Crystal & System & Theory & Remark & Result \\
\hline
oxygen vacancy (V_O) close to the interface between amorphous SiO2 and amorphous InGaZnO4 (model 2) & d_int = 0.5 Å (in a-InGaZnO4, from interface #2) & HISS & one site in one model; one charge is only metastable; the defect moves or rebonds away from this site; a lower structure may be missing; the same calculation in HSE06 missed its lab check & trap energy E_T − E_V for the +2/+1 transition, with respect to the a-InGaZnO4 valence band 5.29 eV \\
C substituting for O, with H added, near the a-Al2O3/a-InGaZnO4 interface & d_int = 3.5 Å (in a-InGaZnO4, from interface #2) & r2SCAN & one site in one model; one charge is only metastable; the glass itself may hold the carrier; the passivant doesn't stay bonded at the defect; includes a wider rearrangement of the stack; an unsure charge correction; the same calculation in HSE06 missed its lab check & trap energy E_T − E_V for the +5/+1 transition, with respect to the a-InGaZnO4 valence band 1.77 eV \\